Compound; Case; Functional; Remark; Result
SiBr3Cl* → SiBr3* + Cl* on the Si-terminated NbSi2(10-12) surface; -; RPBE//rev-vdW-DF2; "the path may rise further; only an estimate, as no saddle converged"; energy of the transition state relative to the gas-phase reactant 0.89 eV
the reaction Rh(cod)(Cp)* → Rh(cyclo[CCHCHCHCH])(cod)* + H* on Rh(111) precovered with 1.3 (Cp) per nm²; 1.57 nm² cell, cod: 1,5-cyclooctadiene; rev-vdW-DF2; "this method missed its lab check on clean surfaces' barriers; any barrier to entering the layer is left out"; energy of the transition state relative to the gas-phase reactant -0.88 eV
MoO2F2* dissociation to MoOF2* + O* on B/Mo(110) with 23.2 B atoms/nm²; cell cross-section 1.12 nm^2; r2SCAN+rVV10//rev-vdW-DF2; the same calculation in rev-vdW-DF2 missed its lab check on clean surfaces' barriers; energy of the transition state relative to the gas-phase reactant -1.23 eV
reaction Ru(C2H5)Cp(CO)2* → Ru(CH3CH)Cp(CO)2* + H* on Ru(0001) precovered with 10.1 O per nm²; cell cross-section 1.59 nm^2; RPBE//rev-vdW-DF2; the barrier may be too high, as the path starts above the reactants' lowest state; "energy of the transition state relative to the gas-phase reactant 3.05 eV; energy of the transition state less that on the clean surface, both relative to the gas 2.93 eV"
elementary step PF3* → PF2* + F* on the Si-terminated (011) surface of PtSi (axes b < a < c); -; RPBE//rev-vdW-DF2; -; energy of the transition state relative to the gas-phase reactant 0.84 eV
the reaction SiHCl3* → SiCl3* + H* on Si-terminated MnP-type RhSi(011) (axes b < a < c); -; RPBE//rev-vdW-DF2; -; energy of the transition state relative to the gas-phase reactant 0.37 eV
SiI2(a) → SiI(a) + I(a) on Si-terminated C54-TiSi2(111) with 17.6 atoms/nm² of predeposited Si; cell cross-section 1.36 nm^2; RPBE//rev-vdW-DF2; "the layer has a lower arrangement that the search missed; the surface itself rearranges; the layer rearranges into a lower form than its reference; the search may have missed a lower arrangement of the layer"; energy of the transition state relative to the gas-phase reactant -1.57 eV
the reaction Si3H8* → SiH3SiH2* + SiH3* on Co/Si-terminated CoSi(100); -; r2SCAN+rVV10//rev-vdW-DF2; "the same calculation in rev-vdW-DF2 missed its lab check; it probably has a faster way to split; the slab's lower magnetic state isn't used"; energy of the transition state relative to the gas-phase reactant -3.52 eV
H2O* dissociation to OH* and H* on the Al/Ni-terminated NiAl(110) surface at a preadsorbed O coverage of 10.7 nm⁻²; cell cross-section 0.94 nm^2; RPBE//rev-vdW-DF2; "the barrier may be too high, as the path starts above the reactants' lowest state; the surface itself rearranges; any barrier to entering the layer is left out"; energy of the transition state relative to the gas-phase reactant 0.46 eV
dissociation of adsorbed SiCl3OC(CH3)(CHC(CH3)(O)) into adsorbed SiCl2OC(CH3)(CHC(CH3)(O)) and an adsorbed Cl atom on the Si-terminated (111) surface of NiSi2; -; optB88-vdW//rev-vdW-DF2; the same calculation in rev-vdW-DF2 missed its lab check; energy of the transition state relative to the gas-phase reactant -0.88 eV
decomposition of adsorbed Al(CH3CH(CH2)CH3)2Cl to adsorbed Al(CH3CH(CH2)CH3)2 and adsorbed Cl on IrAl(110) terminated by both Al and Ir; -; rev-vdW-DF2; "this method missed its lab check; the saddle has no imaginary mode on a rigid slab; the saddle is mainly another motion than the bond's breaking"; energy of the transition state relative to the gas-phase reactant -2.07 eV
the reaction Al(CH3)3* → Al(CH3)2* + CH3* on Al-terminated θ-CuAl2(001) precovered with 4.1 CH3 per nm²; 1.46 nm² cell; r2SCAN+rVV10//rev-vdW-DF2; "the same calculation in rev-vdW-DF2 missed its lab check on clean surfaces' barriers; the saddle has no imaginary mode on a rigid slab; the surface itself rearranges"; "energy of the transition state relative to the gas-phase reactant -1.10 eV; energy of the transition state less that on the clean surface, both relative to the gas -0.06 eV"
cyclo[CH(SiCl3)CHCHCHCH](a) → Cp(a) + SiCl3(a) step on a Mo3Si(110) slab with Si termination; -; RPBE//rev-vdW-DF2; -; energy of the transition state relative to the gas-phase reactant 1.36 eV
elementary step Si2H6_ads → 2 SiH3_ads at the Si-terminated tetragonal WSi2(112) surface; -; RPBE//rev-vdW-DF2; -; energy of the transition state relative to the gas-phase reactant 0.94 eV
the reaction O2* → 2 O* on Si-terminated tetragonal MoSi2(112) precovered with 12.1 O per nm²; 1.24 nm² cell; rev-vdW-DF2; "this method missed its lab check on clean surfaces' barriers; the layer has a lower arrangement that the search missed; the surface itself rearranges; the layer rearranges into a higher form than its reference, and a lower one may exist; may include a further rebuilding of the surface; the path may rise further; any barrier to entering the layer is left out; only an estimate, as no saddle converged"; energy of the transition state relative to the gas-phase reactant -2.13 eV
CH3C(CH2)OH(ads) → CH3C(CH)OH(ads) + H(ads) on the Cu(111) surface; -; RPBE//rev-vdW-DF2; -; energy of the transition state relative to the gas-phase reactant 1.55 eV
CH3CCH* → CH3CC* + H* on the Al-terminated RuAl(100) surface; -; rev-vdW-DF2; this method missed its lab check; energy of the transition state relative to the gas-phase reactant -0.74 eV
conversion of surface-bound NH3 to surface-bound NH2 and one H adatom on Ir(111) with acac preadsorbed at an areal density of 3.1 nm⁻²; 1.61 nm² cell, acac: acetylacetonate; rev-vdW-DF2; "this method missed its lab check on clean surfaces' barriers; the layer has a lower arrangement that the search missed; the layer rearranges into a lower form than its reference; the search may have missed a lower arrangement of the layer"; energy of the transition state relative to the gas-phase reactant 0.38 eV
dissociation of adsorbed C2H6 into adsorbed C2H5 and H on the Al/Rh-terminated RhAl(110) surface; -; RPBE//rev-vdW-DF2; -; energy of the transition state relative to the gas-phase reactant 1.19 eV
Co(CO)3(NO)(a) → Co(CO)3(a) + NO(a) on the cobalt (0001) surface; -; RPBE//rev-vdW-DF2; it probably has a faster way to split; energy of the transition state relative to the gas-phase reactant -0.50 eV
reaction Al(EtCp)I2* → Al(EtCp)I* + I* on Al/Co-terminated CoAl(110); -; rev-vdW-DF2; "this method missed its lab check; the barrier may be far too high, as the path may not begin at the reactant's lowest pose"; energy of the transition state relative to the gas-phase reactant -3.54 eV
WOI4(ads) → WOI3(ads) + I(ads) on the W(110) surface; -; optB88-vdW//rev-vdW-DF2; "the same calculation in rev-vdW-DF2 missed its lab check; a reactant or product has no intact minimum"; energy of the transition state relative to the gas-phase reactant -6.82 eV